When ZrNiSi4 (R-3m) is calculated with DFT (PBE), the N(E) within ~0.2 eV of E_F is 0.267 states/eV per atom.
When Hf2TiCrN4 (P2/m) (+3% biaxial strain in the (100) plane) is calculated with DFT (PBE), the net magnetic moment μ is 0.2 Bohr magnetons per atom.
We ran RPBE on N2 O1 Si2 (Cmc2_1, No. 36) and found that its computed lowest direct band-gap energy E_dir is 4.956 eV.
When As2 B3 N1 (P3m1, No. 156) is calculated with DFT (PBE), the formation energy per atom is 0.2 eV/atom.
When Co2 Fe1 Ni3 (C2/m, No. 12) (at 20 GPa) is calculated with PET-OMat-S (machine-learned potential), the atomic volume is 10 Å^3/atom.
When Cd2 Mg1 S1 Se2 (Imm2, No. 44) is calculated with DFT (PBE), the atomic volume is 27 Å^3/atom.
We ran DFT (PBE) on Ba2PbOsO6 (Fm-3m) (at 3 GPa) and found that its N(E) within ~0.2 eV of E_F is 0.491 states/eV per atom, its spin polarisation near the Fermi level is 91.20 % and its largest atomic spin magnetic moment is 1.318 Bohr magnetons.
When Ta2 W1 (Fmmm, No. 69) (+1.5% uniaxial strain along [100]) is calculated with EAM (force field), the E_strained − E_unstrained is 2.188 meV atom⁻¹ and the uniaxial stress σ (positive in tension) is 2.722 GPa.
When TlScF4 (P4/mmm) (+2% uniaxial strain along [001]) is calculated with DFT-LDA, the E_strained − E_unstrained is 1.318 meV atom⁻¹ and the uniaxial stress σ (positive in tension) is 1.700 GPa.
When Co2 Ge3 Tm1 (Pbcm, No. 57) is calculated with DFT (PBE), the atomic volume is 16 Å^3/atom.
When Cl1 Li1 (P6_3mc, No. 186) is calculated with DFT (PBE), the static relative permittivity is 5. As measured, Cl1 Li1 (Fm-3m) has a static permittivity of 11.05 (298 K, at 2 MHz).
When Ge1 N8 Si4 Zr1 (I-4, No. 82) (-0.8% biaxial strain in the (001) plane) is calculated with DFT (PBE), the atomic volume is 11 Å^3/atom.
We ran DFT (PBEsol) on In4SbAs3 (P-43m) (remark: doubtful: the k-mesh, or the interpolation on it, may be too coarse) and found that its Vickers hardness predicted by an empirical model is 2.504 GPa, its v_L (polycrystal) is 3.627 km s⁻¹, its transverse sound velocity v_t of the polycrystalline aggregate is 1.719 km s⁻¹ and its Θ_D (elastic) is 185.7 K.
When Ba1 F2 (Pnma, No. 62) (on the lattice of PbF2) is calculated with DFT-LDA (remark: doubtful), the m_h* (harmonic average over directions) is 1.971 m_0.
We ran DFT (PBE) on ordered Mg0.5Cd0.5SnS2 (Amm2, No. 38) (remark: doubtful) and found that its m_h* (harmonic average over directions) is 1.450 m_0.
We ran MACE-MPA-0 (machine-learned potential) on a sheet of In1 Sb1 Se1 Te2 (remark: without LO-TO splitting) and found that its highest optical phonon frequency at Γ is 184 cm-1.
We ran DFT-LDA on Zn5Al3 (F222) and found that its theoretical density is 5.846 g/cm^3, its nearest-neighbor distance averaged over all atoms is 2.694 angstrom, its cell length a is 5.388 angstrom, its lattice parameter b is 7.761 angstrom, its c lattice constant is 11.08 angstrom and its average distance from the Zn site to its 12 nearest neighbors is 2.734 angstrom.
We ran r2SCAN meta-GGA on kagome LuMn6Sn6 (P6/mmm, No. 191) and found that its net magnetic moment μ is 1.1 Bohr magnetons per atom.
We ran PBE+U on Li3 Ni1 O8 V3 (C2, No. 5) and found that its net magnetic moment μ is 0.4 Bohr magnetons per atom.
When Bi1 Cl2 Li1 S1 (Cmcm, No. 63) is calculated with r2SCAN+D3(BJ) (remark: doubtful), the m_h* (harmonic average over directions) is 1.154 m_0.
When Ni2 Pt1 (P-3m1, No. 164) is calculated with DFT (PBEsol), the formation energy per atom is 0.0 eV/atom.
We ran r2SCAN meta-GGA on ordered Sn0.25Ge0.75 (P3m1, No. 156) (+0.5% biaxial strain in the (11-20) plane) and found that its atomic volume is 26 Å^3/atom.
We ran DFT (PBEsol) on AlB2-type TiB2 (P6/mmm) and found that its theoretical density is 4.588 g/cm^3, its nearest-neighbor distance averaged over all atoms is 1.949 angstrom, its cell length a is 3.019 angstrom, its c lattice constant is 3.187 angstrom and its average distance from the Ti site to its 12 nearest neighbors is 2.361 angstrom. In experiments on it, the density is 4.5 g/cm³ (whisker) and a = 3.03, c = 3.229 Å (hexagonal).
We ran SCAN on C1 Ge3 Ta4 (P-43m, No. 215) and found that its DOS at the Fermi level is 0.456 states/eV per atom.
We ran PBE+U on Lu3CrPbO8 (Cmcm) and found that its computed gap between occupied and unoccupied bands at the sampled k-points (may overestimate the band gap, reported as 0 below 0.1 eV) is 0.71 eV.
We ran r2SCAN meta-GGA on O8 Ru3 W1 (Pmmm, No. 47) (+1% biaxial strain in the (001) plane) and found that its longest center-to-vertex distance in the Ru coordination polyhedron is 2.044 angstrom and its lattice strain Δd/d_0 of the (001) planes is -0.518 %.
When NaNi5F12 (Cmmm) is calculated with r2SCAN meta-GGA, the largest atomic spin magnetic moment is 1.960 Bohr magnetons.
We ran DFT (PBEsol) on Re2WMoO12 (P4mm) (-0.8% biaxial strain in the (001) plane) and found that its lattice strain Δd/d_0 of the (001) planes is 0.532 %.
We ran DFT (PBEsol) on zincblende GaN and found that its average electronic part of the relative permittivity is 5.943, its polarization-averaged long-wavelength refractive index is 2.438 and its birefringence Δn (n_e − n_o) is 0.000. As measured, it has an electronic permittivity of 5.3 (zincblende, 300 K) and a refractive index of 2.3 (zinc blende, infrared).
When Bi1 Cu1 S3 (R3c, No. 161) (at 6 GPa) is calculated with DFT (PBEsol), the enthalpy difference with respect to the R-3c structure is -205.1 meV atom⁻¹.
We ran DFT-LDA on Hf3 N6 Ti2 Zr1 (P-1, No. 2) (+1.6% biaxial strain in the (001) plane) and found that its N(E) within ~0.4 eV of E_F is 0.379 states/eV per atom.
We ran DFT-LDA on a sheet of ordered Sn0.5Ge0.5Se0.5Te0.5 (+1.6% uniaxial strain in its plane, at right angles to a shortest lattice vector, other dimensions held) and found that its nearest-neighbor distance averaged over all atoms is 2.678 angstrom, its vertical height h between the lowest and highest atoms is 2.779 angstrom, its min. Se–1NN distance is 2.661 angstrom and its longest center-to-vertex distance in the Se coordination polyhedron is 2.665 angstrom.